With MACE-MPA-0 (machine-learned potential), we obtain for the (110) surface of Fe2CuAl3 in P4/mmm (6.1 Å film) a surface energy per unit area of 1.61 J/m².
With DFT (PBEsol), we obtain for the (11-20) facet of rhombohedral ZnInF6 in No. 148 (13.2 Å thick film) a surface energy per unit area of 0.48 J/m².
Calculations on the (10-10) facet of hexagonal Y3Ni2AuIn3 in No. 189 (19.5 Å thick film) with DFT (r2SCAN) yield a surface energy per unit area of 1.41 J/m².
Calculations on the (100) surface of SrAg2GeSi in I4mm (8.7 Å film) with hybrid DFT (HSE06) (remark: doubtful: it includes the strain energy of another functional's geometry) yield a surface energy per unit area of 0.94 J/m².
With DFT (LDA), we obtain for the (100) facet of MnP-type RhAs (8.4 Å thick film) (remark: doubtful: it includes the strain energy of another functional's geometry) a surface energy per unit area of 1.96 J/m².
With DFT (r2SCAN), we obtain for the (11-20) facet of trigonal CsCaInBr6 in No. 149 (7.2 Å thick film) a surface energy per unit area of 0.14 J/m².
Calculations on the (10-10) facet of trigonal TlNO2 in No. 152 (6.4 Å thick film) with r2SCAN+rVV10 (remark: doubtful: it includes the strain energy of another functional's geometry) yield a surface energy per unit area of 0.24 J/m².
Calculations on the (110) surface of Rh2CuAl in Fm-3m (4.2 Å film) with DFT (PBEsol) yield a surface energy per unit area of 2.23 J/m².
Calculations on the (11-20) facet of trigonal TaNbCN in No. 156 (8.9 Å thick film) with MACE-MPA-0 (machine-learned potential) yield a surface energy per unit area of 2.39 J/m².
Calculations on the (110) facet of tetragonal HfTiNbPd in No. 99 (11.5 Å thick film) with DFT (PBEsol) yield a surface energy per unit area of 2.12 J/m².
Calculations on the (010) surface of La6GeTe3S2 in C2/m (19.3 Å film) with r2SCAN+D3(BJ)-ATM+SOC (remark: doubtful: it includes the strain energy of another functional's geometry) yield a surface energy per unit area of 0.95 J/m².
Calculations on the (11-20) facet of hexagonal LaLuO3 in No. 194 (7.6 Å thick film) with TM (remark: doubtful: it includes the strain energy of another functional's geometry) yield a surface energy per unit area of 1.21 J/m².
Calculations on the (100) facet of tetragonal TiRhCu2 in No. 139 (5.3 Å thick film) with rVV10 (remark: doubtful: it includes the strain energy of another functional's geometry) yield a surface energy per unit area of 2.31 J/m².
With DFT (LDA), we obtain for the (001) facet of monoclinic Zr2Nb2C3 in No. 12 (10.7 Å thick film) (remark: doubtful: it includes the strain energy of another functional's geometry) a surface energy per unit area of 2.67 J/m².
Calculations on the (010) facet of orthorhombic Cu2GeSe3 (11.7 Å thick film) with DFT (LDA) (remark: doubtful: it includes the strain energy of another functional's geometry) yield a surface energy per unit area of 0.44 J/m².
Calculations on the (10-10) facet of trigonal SrMgAu2Ga2 in No. 164 (7.7 Å thick film) with hybrid DFT (HSE06) (remark: doubtful: it includes the strain energy of another functional's geometry) yield a surface energy per unit area of 0.91 J/m².